First-principles data

According to DFT-PBEsol, a sheet of ScBiSe2Te has a lowest zone-center optical phonon frequency (negative if imaginary) of 49.09 cm-1.